Calculated properties

With r2SCAN+U+rVV10, we obtain for triclinic Tl$_2$GaTiBr$_6$ in No. 2 a distance to the next valence band of its spin of 0.00 eV.
With r2SCAN+rVV10, we obtain for monoclinic RbTlCuCl$_4$ in No. 11 a distance to the next valence band of its spin of 0.01 eV.